Calculated properties

## (001)-oriented polar orthorhombic Hf0.5Zr0.5O2 (space group Pca2_1) between short-circuited tantalum-terminated TaN(111) electrodes, 8 cation planes thick, ordered alloy, rock-salt TaN strained to fit the film, abrupt single-domain model, polarization counted from cubic fluorite, with 1/2 H added for each outermost cation at its top interface, polarized toward the top interface, at the interface that the polarization points away from
r2SCAN+rVV10 results
remark: not checked against measurements; an electrode reconstructed
interfacial O–Ta contact density (O in the film, Ta in the electrode): 22.7 per nm²
shortest O(film)–Ta(electrode) distance: 2.12 Å
mean separation of film O and electrode Ta atoms in contact across the interface: 2.18 Å
interfacial Zr–Ta contact density (Zr in the film, Ta in the electrode): 13.9 per nm²
shortest Zr(film)–Ta(electrode) distance: 2.90 Å
mean separation of film Zr and electrode Ta atoms in contact across the interface: 3.46 Å

## monoclinic (P21/c) ZrO2 with Al on 6.25% of cation sites and H on 3.12% of anion sites, stress-free, one quasi-random Zr30Al2O62H2 cell
LDA results
remark: not checked against measurements
short lattice constant of the pseudocubic cell: 5.088 Å
intermediate axis length of the pseudocubic unit cell: 5.140 Å
longest edge of the pseudocubic cell: 5.230 Å

## loss of CH3 from adsorbed Al(CH3)3, giving Al(CH3)2* and CH3*, on Al-terminated Al3Ta(110) already carrying 8.6 CH3O per nm², 1.4 nm² cell
RPBE//rev-vdW-DF2 results
remark: an adsorbed state may be short-lived; the layer has a lower arrangement that the search missed; the saddle has no imaginary mode on a rigid slab; the surface itself rearranges; the layer rearranges into a higher form than its reference, and a lower one may exist; getting through the layer probably has a higher barrier; the reactant is unbound in this method, so this means little
activation energy (E_a) relative to the adsorbed reactant state: 3.68 eV

## ordered Hf0.5Zr0.5O2 in #7, (W_{Hf} + Al_{Zr}) complex, polar orthorhombic phase, Hf and Zr in alternate (001) planes, charge -2, spin 3/2, about C1 symmetry, nucleus: Hf with 7 O at 2.05 to 2.23 Å, 3.44 Å from the atom with the most spin
PBEsol on HSE06 geometries results
atomic spin population (Voronoi partitioning): 0.014 electrons

## monoclinic ZrO2 in #14, (V_{O} + Al_{Zr}) complex, charge +2, spin 1/2, on the O site with 3 Zr at a mean 2.09 Å, about C1 symmetry, nucleus: Zr with 7 O at 2.04 to 2.28 Å, 4.73 Å from the atom with the most spin
DD-PBE0 on HSE06 geometries results
remark: the isotropic part is numerically unsure by about 3 MHz; the isotropic part lacks core polarization
⁹¹Zr isotropic hyperfine coupling constant: -3.54 MHz

## a-In–Ga–Zn–O with cation ratio In:Ga:Zn = 1:3:6, Ga atom (bonded to 4 O at 1.82 to 1.88 Å), defect-free, quenched sample 7
r2SCAN with semicore states results
remark: such values missed their lab check; a learned potential made the glass
C_Q(⁷¹Ga): -15.8 MHz

## Zn substituting for Cu at the Σ5 (310)[001] symmetric tilt grain boundary in θ-CuAl2, 1.1 solute atoms per nm²
r2SCAN results
remark: may include another fault beside the boundary; the solute's site lies off the boundary plane
nearest-neighbour Zn–Cu spacing (minimum): 2.33 Å
nearest-neighbour Zn–Al spacing (minimum): 2.49 Å
Bader charge of the Zn solute: -1.29 e
Δδ_n (normal expansion, relative to clean GB): 0.03 Å

## CH4* → CH3* + H* elementary reaction on Si-terminated NiSi2 ((111) facet) with a CH3 precoverage of 5.2 per nm², 1.15 nm² cell
optB88-vdW//rev-vdW-DF2 results
remark: not checked against measurements
energy change of the surface reaction, each species adsorbed on its own: -0.07 eV

## heavily Sn-doped α-Ga2O3 (R-3c), [Sn] = 6.5×10²⁰ cm⁻³ (1.56% of Ga sites), periodic array of neutral dopants, at the undoped r2SCAN lattice, no spin-orbit coupling
TASK on r2SCAN geometries results
remark: not checked against measurements
VBM energy of the doped crystal relative to the pristine VBM, after alignment at the host cores: -0.026 eV
VBM spectral weight: 98 %
projection of the VBM state onto Sn: 0.1 %
CBM energy of the doped crystal relative to the pristine CBM, after alignment at the host cores: -0.092 eV
unfolded weight at the conduction band edge E_c: 98 %
tin character of the conduction band edge: 2.7 %

## a-In–Ga–Zn–O with cation ratio In:Ga:Zn = 2:3:1, O atom (bonded to 1 In, 2 Ga and 1 Zn at 1.92 to 2.28 Å), defect-free, quenched sample 6
r2SCAN with semicore states results
remark: such values missed their lab check; a learned potential made the glass
¹⁷O quadrupole coupling C_Q (eQV_zz/h): 2.61 MHz

## hexagonal WC in #187, vacancy-mediated migration of Au, on C's site, paired with a vacancy of C
r2SCAN results
Q_Bader(Au), lowest-energy state: -0.73 e
magnetic moment of Au in the lowest-energy state: 0 Bohr magnetons
relaxation volume in the lowest-energy state: 14.4 Å3
nearest gold-tungsten separation in the lowest-energy state: 2.41 Å
nearest gold-carbon separation in the lowest-energy state: 2.49 Å

## bare InAs(110), In atom (in C2H6In; bonded to 2 C, and to As of the surface) of the adsorbed product of the step InMe3 → InMe2* + Me*, coverage 0.64 per nm²
HSE06 ΔSCF on r2SCAN+rVV10 geometries results
remark: its lab check passed, but had no case like this; the product may have lower forms
binding energy offset of the indium 3d5/2 photoemission peak from the substrate's own peak: 0.63 eV

## the gas-phase protolysis Ru(MeCp)2 + N2H4 → Ru(NH2NH)(MeCp) + MeCpH, MeCpH: 1-methylcyclopentadiene
transition-state theory with Eckart tunneling on ωB97M-V//ωB97X-D3(BJ) results
remark: this method missed its lab check on rates; part of the path wasn't followed, so the barrier may be higher
log₁₀ reaction probability per collision (100 °C, high-pressure limit): -33.8
log₁₀ reaction probability per collision (200 °C, high-pressure limit): -27.8
log₁₀ reaction probability per collision (300 °C, high-pressure limit): -23.9
log₁₀ reaction probability per collision (400 °C, high-pressure limit): -21.1

## ferroelectric orthorhombic HfO2, (Si_{Hf} + La_{Hf}) complex, charge 0, spin 1/2, about C1 symmetry, nucleus: Hf with 7 O at 2.06 to 2.20 Å, 2.14 Å from the atom with the most spin
r2SCAN on HSE06 geometries results
remark: a lower, rearranged state exists; the electron may be partly the host's own
atomic spin population (Voronoi partitioning): -0.009 electrons

## a-In–Ga–Zn–O with cation ratio In:Ga:Zn = 3:2:1, Ga atom (bonded to 4 O; to 5 O without the defect; 3.38 Å from the defect) at an O vacancy holding one H (charge -1; as H on metal; the missing O was bonded to 1 In, 1 Ga and 1 Zn; nearest metals Zn at 1.9 Å, Ga at 1.9 Å, In at 2.2 Å, Ga at 3.2 Å and In at 3.7 Å)
r2SCAN results
remark: such values missed their lab check; a learned potential made the glass; metals trap two of the electrons, and in HSE06 such forms are almost never as stable as charge +1
C_Q(⁷¹Ga): 22.1 MHz
electric-field-gradient (EFG) asymmetry η: 0.77

## reaction AlH(EtCp)* → AlH* + (EtCp)* on Al/Ru-terminated RuAl(110)
RPBE//rev-vdW-DF2 results
remark: this method puts whole depositions too far uphill; an adsorbate's ring lies on the surface, and has nearly left its metal
energy change of the surface reaction, each species adsorbed on its own: -0.11 eV

## P interface diffusion at the Ru(0001) ∥ TiN(111) CSL interface (N termination), matched at 16:13 surface cells, rotated by 13.9°, TiN strained by 0.3% and 0.3%
RPBE results
remark: the same calculation in r2SCAN missed its lab check; an idealized interface
segregation energy, E_seg, with respect to the most stable bulk site in Ru (negative for attraction): -0.83 eV

## hydroxylated α-cristobalite SiO2(101) (single silanols, 4.9 OH/nm²), band of the antisymmetric Si-C stretch of CH3 bonded to Si (mixed with the rock of CH3 bonded to Si; skeletal bend at Si bonded to two C, N and O; one mode per cell) at the reacting site after the step O-H* + SiMe3(NEt2) → O-SiMe2(NEt2)* + CH4, 1.6 nm² cell
rev-vdW-DF2 results
remark: not checked against measurements; the product may have lower forms
absolute IR intensity A per cell (E-field perpendicular to the surface): 4.0 km/mol

## reaction Si3H8* → SiH3SiH2* + SiH3* on Co/Si-terminated CoSi(100) precovered with 1.9 (EtCp) per nm², 1.56 nm² cell
rev-vdW-DF2 results
remark: this method missed its lab check on clean surfaces' barriers; it may split as it lands
activation energy (E_a) relative to the adsorbed reactant state: 0.42 eV

## a-In–Ga–Zn–O with cation ratio In:Ga:Zn = 1:3:2, O atom (bonded to 1 In and 2 Zn; 3.13 Å from the defect) at interstitial H (charge -1; as H on metal; nearest metals Zn at 1.8 Å, In at 2.0 Å, Zn at 2.0 Å, Ga at 3.1 Å and Zn at 3.6 Å)
r2SCAN results
remark: not checked against measurements; a learned potential made the glass; usually not the lowest form at this charge; includes a lasting rearrangement of the glass; without the cell's charged background, about 0.2 eV higher per unit of positive charge; with the core hole its sign may differ
initial-state O 1s core-level binding energy shift relative to the O average in the defect-free film: -0.80 eV
initial-state contribution to the O 1s binding energy shift, referenced to the same atom with no defect present: 0.18 eV

## bare GaP(110), etch step *PH2 + *PH → *P + PH3(g) (PH3 forming from PH2 and a neighbouring PH; once the site has reacted with 3 HCl), 1.25 nm² cell
RPBE//r2SCAN+rVV10 results
remark: not checked against measurements; other bonds change too; the initial surface may have a lower form
reaction energy (to the separated products, at the best site found): 0.08 eV

## OsSi in Pm-3m, free-standing 1.91 nm thick (100) film, 13 atomic layers, both faces Si-terminated, 300 K, current along [010]
PBEsol on rescaled r2SCAN geometries results
remark: not checked against measurements; functionals differ widely on its moments
Sharvin conductance per unit width with E_F shifted by -0.2 eV: 16.3 G₀/nm
Sharvin conductance per unit width with E_F shifted by -0.1 eV: 17.1 G₀/nm
Sharvin conductance per unit width with E_F shifted by +0.1 eV: 13.8 G₀/nm
Sharvin conductance per unit width with E_F shifted by +0.2 eV: 11.8 G₀/nm

## B substituting for Zn at the 180° domain wall on (21-30) in wurtzite ZnO, IDB*, kink density 1 per 2.5 cells, wall displacement via kink migration, charge +1, wall coverage one defect per 89 Å²
PBEsol on r2SCAN+rVV10 geometries results
remark: not checked against measurements
domain-wall motion barrier without the defect, for the same wall area: 0.482 eV

## zb-ZnS(110), bare, etch step CH3Cl(g) → CH3 (on 1 S) + Cl (on 1 Zn) (CH3Cl breaking its C-Cl bond), 1.22 nm² cell
HSE06-D3(BJ)//r2SCAN+rVV10 results
remark: not checked against measurements
E_ads of the reactant prior to reaction (more negative = stronger binding): -0.60 eV
ΔE from the separated reactants to the product: -0.64 eV

## amorphous In-Ga-O with In:Ga = 3:1, H atom (of a hydroxyl; nearest O at 1.015 and 1.54 Å; its O has Ga at 1.95 Å (which has 3 O), In at 2.16 Å (5 O)) at interstitial H (charge -1; as a hydroxyl; nearest metals Ga at 2.3 Å, In at 2.4 Å, Ga at 2.6 Å, In at 2.6 Å and In at 3.4 Å)
LAK on r2SCAN geometries results
remark: such values missed their lab check, which had only other elements; a learned potential made the glass; it may ionize in a larger cell; metals trap two of the electrons, and in HSE06 such forms are almost never as stable as charge +1
²H C_Q: 0.151 MHz
electric-field-gradient (EFG) asymmetry η: 0.16

## GaAlAs2 (P-4m2) with C on 3.12% of the Al sites (3.4×10²⁰ cm⁻³), ordered alloy, periodic array of neutral dopants, at the undoped r2SCAN lattice, no spin-orbit coupling
r2SCAN results
remark: not checked against measurements
calculated doping-induced change in the separation of the host-like conduction and valence band edges: -0.043 eV

## amorphous Ga-Zn-O with Ga:Zn = 1:1, Zn atom (bonded to 4 O; 3.88 Å from the defect) at interstitial H (charge -1; as H on metal; nearest metals Zn at 1.7 Å, Zn at 1.7 Å, Zn at 2.8 Å, Zn at 3.1 Å and Ga at 3.2 Å)
r2SCAN results
remark: not checked against measurements; a learned potential made the glass; usually not the lowest form at this charge; without the cell's charged background, about 0.2 eV higher per unit of positive charge; with the core hole its sign may differ
initial-state Zn 1s core-level binding energy shift relative to the Zn average in the defect-free film: 0.34 eV
initial-state contribution to the Zn 1s binding energy shift, referenced to the same atom with no defect present: 0.02 eV

## decomposition of surface-bound CH3N(CH3)CH2CH(O)N(CH3)CH3 to surface-bound CH3N(CH3)CH2CHN(CH3)CH3 and oxygen adatom on Co(0001)
r2SCAN+rVV10//rev-vdW-DF2 results
remark: the same calculation in rev-vdW-DF2 missed its lab check
activation energy (E_a) relative to the adsorbed reactant state: 0.79 eV

## Ga2O3 in the amorphous phase, Ga atom (bonded to 5 O at 1.87 to 2.08 Å), defect-free, quenched sample 8
LAK on r2SCAN geometries results
remark: such values missed their lab check; a learned potential made the glass
C_Q(⁷¹Ga): 29.8 MHz

## 4H-SiC in P63mc, C on Si's site next to Mg on Si's site, 4H polytype, charge +1, Cs symmetry, local vibrational mode: the 4th highest of 4, mostly of atoms other than the defect's C, in a phonon gap
r2SCAN results
remark: its lab check passed, but had no case like this; the ground state's spin is unsure
vibrational frequency in the harmonic approximation: 658 cm⁻¹
harmonic wavenumber ν̃ with the defect's carbon-12 atom replaced by carbon-13: 657 cm⁻¹

## hexagonal Al3Ir in #194, freestanding 0.21 nm thick membrane with (11-20) surface orientation, made, 1 atomic layer
PBEsol on rescaled r2SCAN geometries results
remark: not checked against measurements; partly reconstructed from the ideal cut
E − E_bulk per atom at 0 K: 1.452 eV/atom
(E − E_bulk)/A at 0 K (A the nominal surface area): 1.63 J m-2

## wurtzite GaN in #186, (Ga_{i} + B_{Ga}) complex, in its lowest form at each charge
DD-r2SCAN results
remark: not checked against measurements
defect relaxation volume in charge state +1 at E_F = E_VBM: 13.9 Å3
Ω_rel for q = +1 with E_F at the conduction-band minimum: 19.9 Å3
linear strain dependence of the formation energy under in-plane biaxial tension on (001), defect charge +1, Fermi level pinned at the valence band edge: -352 meV/%
rate of change of the formation energy with uniaxial-stress tensile strain along [100], q = +1, Fermi energy at the valence band edge, lowest value over orientations: -150 meV/%
max ∂E_form/∂ε for [100] uniaxial stress, tension positive, maximum taken over orientations, charge state q = +1, ε_F = VBM: -56 meV/%